Computed values

At the r²SCAN level, InNi₄Ga₃ in No. 166 (+3% [11-20] uniaxial strain) shows a lattice constant c of 20.78 Å, a density of 8.974 g/cm³, a mean distance to the nearest neighbour of 2.458 Å, a shortest distance from Ga to its first shell of neighbours of 2.381 Å, a longest distance from Ga to its first shell of neighbours of 2.579 Å and a mean transverse strain of -1.185 %.